First-principles data

| compound | symmetry | system | method | remark | result |
|---|---|---|---|---|---|
| In-Ga-O in the amorphous phase (In:Ga at. ratio 2:1) | - | In atom (bonded to 5 O; 3.51 Å from the defect) at interstitial H (charge -1; as H on metal; nearest metals Ga at 1.5 Å, In at 2.5 Å, Ga at 2.6 Å, Ga at 3.1 Å and In at 3.4 Å) | DFT-r2SCAN | not checked against measurements; a learned potential made the glass; usually not the lowest form at this charge; includes a lasting rearrangement of the glass; without the cell's charged background, about 0.2 eV higher per unit of positive charge; with the core hole its sign may differ | initial-state chemical shift of the In 1s binding energy from its mean in the defect-free film -0.04 eV; initial-state ΔBE(In 1s) vs. the same atom without the defect -0.11 eV |
| amorphous 1:2:1 indium-gallium-zinc oxide | - | O atom (bonded to 2 Ga and 1 Zn at 1.84 to 1.88 Å), defect-free, quenched sample 8 | LAK on r2SCAN geometries | such values missed their lab check; a learned potential made the glass | ¹⁷O C_Q 5.66 MHz |
| 4H-SiC | - | interstitial W atom (Wᵢ), 4H polytype, charge +4, atom: C with 1 W at 1.87 Å and 3 Si at 1.89 to 2.06 Å, 1.9 Å from the defect | DFT-r2SCAN | - | C Bader charge q (ground state) -1.91 e; change in C Bader charge relative to the perfect crystal 0.82 e |
| hydroxylated (001) face of monoclinic-phase HfO₂ with bridge-bonded OH at an areal density of 7.6 nm⁻² | - | band of the bend of OH bonded to two Hf (the higher in wavenumber of 2 such; one mode per cell) at the reacting site before the step O-H* + O-MoO2Cl* → (O)2MoO2* + HCl (earlier: MoO2Cl2 binds at O-H and loses Cl as HCl), 1.1 nm² cell | rev-vdW-DF2 | not checked against measurements | IIR per cell (E ⊥ surface) 0.1 km/mol |
| heavily cerium-doped ZnO (P63mc, 2.78% of the zinc replaced, 1.2×10²¹ dopant atoms/cm³) | - | periodic array of neutral dopants, at the undoped r2SCAN lattice, site symmetry m, no spin-orbit coupling | LAK on r2SCAN geometries | not checked against measurements; another form is close in energy, and other methods may prefer it | magnetic moment per dopant atom 1 μB; magnetisation projected onto the Ce atom 0.97 μB; magnetic moment on the nearest neighbors of Ce -0.03 μB |
| AlH(N(CH₃)₃) on NiAl(100), Al termination | - | - | r2SCAN+rVV10//rev-vdW-DF2 | the same calculation in rev-vdW-DF2 missed its lab check | ΔE_form (ref. Al(s), CH₄(g), NH₃(g), H₂(g)) 0.88 eV |
| bare β-Mo2N(001) | - | ordered monolayer of the carboxylic acid C13H26O2 (R-COOH → RCOO* + ½ H2, R = dodecyl), 5.54 molecules per nm², 1 per cell | rev-vdW-DF2 | this kind of calculation missed its lab check; r2SCAN+rVV10's magnetism here may be an artefact; such changes were mostly too negative | ΔWF upon coating -1.02 eV |
| wurtzite GaN | P6₃mc | Ca-Sc pair (Ca_{Ga}–Sc_{Ga}), charge -1, atom: Sc with 4 N at 2.00 to 2.09 Å, part of the defect | HSE06 ΔSCF on r2SCAN geometries | such values missed their lab check, which had only other elements | Sc 2p binding energy minus that of scandium substituting for gallium in charge state 0 -0.66 eV |
| V_Si–H complex near the interface of Si₃N₄ on Si(001) | - | 3.8 Å into the Si from interface 1 | DFT-r2SCAN | one site in one model; a broken-symmetry spin state; the same calculation in HSE06 missed its lab check | Fermi energy relative to the Si VBM at which charge states 0 and -1 are equally stable 0.58 eV |
| AlN(101̄0) with each surface Al terminated by one F and each surface N by one H | - | etch step *NH + HCl(g) → Cl (on 1 Al) + *NH-H (HCl splitting its H-Cl bond), 0.93 nm² cell | r2SCAN+rVV10 | so low a frequency is only rough | lower limit on the imaginary-mode frequency νi at the saddle point 171 1/cm |
| Ga on Si's site near the interface of Si3N4 on the polar faces of GaN | - | 5.6 Å into the amorphous Si3N4 from interface 1, the Ga face, (0001), of GaN against Si3N4, at a site bonded to 4 N | DFT-HSE06 | one site in one model; a metastable level; includes a wider rearrangement of the stack; involves a charge at which the stack's own anions bond to each other; its depth differs with its charge; this method missed its lab check | (+1/0) charge transition level above the VBM of GaN 1.56 eV; Ec − E(+1/0), GaN 1.65 eV; (+1/0) charge transition level above the VBM of amorphous Si₃N₄ 1.19 eV; (+1/0) charge transition level below the CBM of amorphous Si₃N₄ 3.25 eV |
| SiO₂(101) surface (α-cristobalite) bearing 4.9 OH/nm² as single silanols | - | reaction O-H* + Co(acac)3 → O-Co(acac)2* + Hacac (first ligand exchange), 1.63 nm² cell | r2SCAN+rVV10 | a structure isn't fully relaxed; its electronic state is in doubt; the saddle may be that of another motion | zero-point vibrational contribution to the activation energy out of the adsorbed precursor state -0.03 eV; ΔZPE of the transition state relative to the separated reactants -0.04 eV |
| tetragonal SrTiO₃ | I4/mcm | Ru incorporated on the Ti sublattice (Ru_{Ti}), charge 0, spin 1, about C1 symmetry, nucleus: O with 1 Ru at 1.94 Å, 1 Ti at 1.99 Å and 2 Sr at 2.68 to 2.69 Å, 1.94 Å from the atom with the most spin | r2SCAN on HSE06 geometries | some of the distortion may be the host's own; in a test radical the isotropic part was over 25% off the all-electron value | isotropic hyperfine parameter a for ¹⁷O -8.61 MHz; electron–nuclear dipolar coupling constant T for ¹⁷O (A∥ = A_iso + 2T) 5.70 MHz |
| TiSi2 | Fddd | free-standing 1.24 nm thick (010) film, with a the shortest axis and c the longest, 18 atomic layers, both faces Si-terminated and cut 0.72 Å above the next Ti layer, with 4.9 H atoms/nm² adsorbed in an ordered layer on the top face | PBEsol on rescaled r2SCAN geometries | not checked against measurements | [E(slab + n H) − E(slab) − (n/2) E(H₂)]/n without ZPE -0.46 eV |
| alpha-SnO | P4/nmm | Na-vacancy pair (Na_{Sn}–Vac_{O}), charge +1 | DFT-r2SCAN | such values missed their lab check, which had only other elements | initial-state contribution to the Sn 3d XPS binding-energy shift from the pristine crystal, averaged over 2 atoms 2.9 Å from the defect centre 0.26 eV; initial-state ΔBE(Sn 3d) vs. defect-free crystal (single atom at r = 3.2 Å from defect center) 0.27 eV; initial-state contribution to the Sn 3d XPS binding-energy shift from the pristine crystal, averaged over 2 atoms 3.7 Å from the defect centre 0.04 eV; initial-state ΔEB(Sn 3d), defective minus perfect crystal, for a single atom 3.9 Å from the defect centre (lower signed value of 2 site types there) 0.10 eV; initial-state Sn 3d core-level binding energy shift relative to the pristine crystal for an atom 3.9 Å from the defect center (higher value of 2 inequivalent site types at that distance) 0.16 eV; initial-state ΔEB(Sn 3d), defective minus perfect crystal, for a single atom 4.7 Å from the defect centre (lower signed value of 2 site types there) -0.04 eV |
| AlAs | F4̄3m | in biaxial tension in (110), equal strains in the plane, free along its normal | DFT-r2SCAN | - | volumetric strain under a biaxial strain of 12% 20.7 %; volumetric strain under a biaxial strain of 14% 24.7 %; volumetric strain under a biaxial strain of 16% 29.0 %; volumetric strain under a biaxial strain of 18% 33.2 %; volumetric strain under a biaxial strain of 20% 37.7 %; volumetric strain under a biaxial strain of 22% 42.3 % |
| GaP (F-43m) at a substitutional Ge doping level of 3.9×10²⁰ cm⁻³ (Ga-site dopant fraction x = 1.56%) | - | periodic array of neutral dopants, at the undoped r2SCAN lattice, no spin-orbit coupling | LAK on r2SCAN geometries | not checked against measurements; its carriers are neither clearly free nor bound | doping-induced valence band edge shift (aligned at the host cores) -0.017 eV; retained spectral weight at the valence band maximum (VBM) 100 %; proportion of the VBM wavefunction residing on Ge 0.2 %; energy of the minority-spin valence band edge relative to the majority-spin edge 0.001 eV |
| MoSi₂ | I4/mmm | Rh diffusing interstitially | optB86b-vdW on r2SCAN geometries | not checked against measurements; may not be converged with the cell's size | transition-state solution energy of Rh, highest saddle, vs. elemental bulk Rh 6.50 eV |
| water attack facilitated by H₃PO₄(aq) on the SiN_x model cluster Si(OH)₃-NHSi(NH₂)₃ with rupture of the Si–N bond | - | 3 further explicit waters, etchant at 1 mol/L, associative path | ωB97M-V/SMD//B3LYP-D4 | this method missed its lab check; in ωB97M-V/SMD it lies below a neighboring minimum, so is no barrier from that side | relative Gibbs energy of TS2 (hydrogen transfer, 25 °C, separated reactants as zero) 35.6 kJ/mol |
| SiH₃Cl on NiSi(111) with mixed Ni/Si termination and a dmap precoverage of 1.9 per nm² | - | 1.54 nm² cell, dmap: 1-dimethylamino-2-propoxide | optB88-vdW//rev-vdW-DF2 | the same calculation in rev-vdW-DF2 missed its lab check on clean surfaces; the layer has a lower arrangement that the search missed; the clean surface's cell may differ in width; it binds differently on the clean surface | adsorption energy penalty vs. the clean surface (positive = weaker binding) -0.29 eV |
| cubic In₂O₃ | - | Mg-Sn pair (Mg_{In}–Sn_{In}), charge +1, spin 1/2, on the In site with 6 O at a mean 2.18 Å and the In site with 6 O at a mean 2.19 Å, about C1 symmetry, nucleus: In with 6 O at 2.16 to 2.29 Å, 2.29 Å from the atom with the most spin | r2SCAN on HSE06 geometries | the isotropic part lacks core polarization | ¹¹⁵In isotropic hyperfine constant -59.6 MHz; anisotropic ¹¹⁵In hyperfine interaction constant b (A∥ = a + 2b) -2.07 MHz |
| sapphire (Al₂O₃) | - | Cd incorporated on the Al sublattice (Cd_{Al}), charge +1, spin 1, about C3 symmetry, nucleus: O with 4 Al at 1.86 to 1.98 Å, 2.6 Å from the atom with the most spin, mean of 3 alike | DFT-HSE06 | - | integrated p spin density inside the atomic PAW sphere 0.031 electrons |
| cluster of 3 Bi atoms on adsorbate-free Si(100) in the p(2×2) buckled-dimer reconstruction | - | unreacted with the surface | rev-vdW-DF2 | the same calculation in r2SCAN+rVV10 missed its lab check | energy of the non-flat (heaped or upright) geometry referenced to the flat-lying geometry 0.97 eV |
| Ga-Zn-O in the amorphous phase (Ga:Zn at. ratio 1:5) | - | O atom (neighbours Ga at 1.79 Å (which has 4 O), Zn at 1.92 Å (3 O), Zn at 1.93 Å (4 O); 2.71 Å from the defect) at an O vacancy (charge 0; the missing O was bonded to 1 Ga and 2 Zn; nearest metals Ga at 1.6 Å, Zn at 1.6 Å, Zn at 1.7 Å, Zn at 3.2 Å and Ga at 3.3 Å), 1 eV broadening, energy scale calibrated to ZnO's measured peak | r2SCAN with a full core hole | such values missed their lab check; a learned potential made the glass | rising-edge energy at 0.25 Mb in the O K-edge absorption spectrum 531.94 eV; center of gravity of the O K-edge absorption from 528 to 548 eV 538.60 eV; photon energy hν of the single maximum in the O K-edge photoabsorption cross-section 536.5 eV |
| reaction Ti(N(CH3)2)3Cp(g) + 25/8 SiH2I2(g) → TiSi(s) + SiI4(g) + 3 CH3NCH2(g) + 5/2 C2H4(g) + 9/8 SiI2(g) + 17/8 H2(g) | - | - | ωB97M-V with measured sublimation enthalpies and rev-vdW-DF2's formation energy of the solid | this method missed its lab check | reaction enthalpy ΔH at T = 298 K 4.71 eV |
| otherwise Cl-covered Ge(001)-2×1 | - | band of the bend of GeH bonded to three Ge (2 modes per cell) at the reacting site after the step SiH4(g) → SiH3* + H* (at the two atoms of one dimer (bare Ge and bare Ge)), 2.6 nm² cell | DFT-PBEsol | the product may have lower forms | harmonic band position averaged over modes with intensities as weights 518 1/cm |
| ZnO (space group P6_3mc) doped with 5.9×10²⁰ cm⁻³ of Ta replacing 1.39% of the Zn atoms | - | periodic array of neutral dopants, at the undoped r2SCAN lattice, site symmetry 3m, no spin-orbit coupling | DFT-r2SCAN | not checked against measurements; another form is close in energy, and other methods may prefer it; the conduction band edge is ill-defined | energy shift on doping of the lowest component of the split conduction band minimum -0.371 eV; CB-edge spectral weight in the lowest split level 56 %; shift of the second-lowest split CBM level upon doping 0.565 eV; CB-edge spectral weight in the 2nd-lowest split level 40 % |
| amorphous 5:1:3 indium-gallium-zinc oxide | - | In atom (with a share of the trapped electrons; neighbours O at 2.07, 2.20, 2.30 and 2.44 Å; nearest metal In at 2.90 Å; 1.64 Å from the defect) at an O vacancy with one H 2.5 Å away (charge -1; as H on metal; the missing O was bonded to 3 In and 1 Zn; the metals nearest to the vacant site are In at 1.6 Å, In at 1.8 Å, Zn at 2.7 Å, In at 2.7 Å and In at 3.3 Å) | DFT-r2SCAN | not checked against measurements; a learned potential made the glass; metals trap two of the electrons, and in HSE06 such forms are almost never as stable as charge +1; without the cell's charged background, about 0.2 eV higher per unit of positive charge; with the core hole its sign may differ | initial-state chemical shift of the In 1s binding energy from its mean in the defect-free film 0.46 eV; initial-state ΔBE(In 1s) vs. the same atom without the defect 0.21 eV |
| amorphous 5:1:6 indium-gallium-zinc oxide | - | Zn atom (bonded to 4 O; to 5 O without the defect; 2.46 Å from the defect) at an O vacancy (charge +2; the missing O was bonded to 2 In and 2 Zn; nearest metals In at 2.2 Å, Zn at 2.5 Å, Zn at 2.5 Å, Zn at 2.9 Å and Zn at 3.2 Å) | LAK on r2SCAN geometries | such values missed their lab check; a learned potential made the glass; includes a lasting rearrangement of the glass | ⁶⁷Zn quadrupolar coupling constant C_Q 18.9 MHz |
| rutile TiO₂ | P4₂/mnm | Ga-vacancy pair (Ga_{Ti}–Vac_{O}), charge 0, spin 1/2, about C1 symmetry, nucleus: Ti with 6 O at 1.86 to 2.03 Å, 2.83 Å from the atom with the most spin | DD-PBE0 on HSE06 geometries | hardly checked against measurements for such a metal; the defect's images may have set the spin's place; much of the isotropic part may be the PAW potential's error; the orbital term is left out, and may be large | A_iso(⁴⁷Ti) 3.60 MHz |
| (0001) surface of β-Si₃N₄ bearing 6.0 NH₂ and 6.0 NH per square nanometer | - | band of the bend of NH bonded to two Si (the higher in wavenumber of 2 such; one mode per cell) at the reacting site before the step N-H* + Ru(EtCp)(dmpd) → N-Ru(EtCp)* + Hdmpd (dmpd = 2,4-dimethylpentadienyl), 1.5 nm² cell | DFT-PBEsol | not checked against measurements | IIR per cell (E ⊥ surface) 8.0 km/mol |
| gas-phase ion-pair formation e⁻ + NbCl4(OiPr) → NbCl3(OiPr)⁺ + Cl⁻ + e⁻ | - | - | r2SCAN-D4//ωB97X-D3(BJ) | not checked against measurements | thermodynamic threshold energy at 0 K 6.50 eV |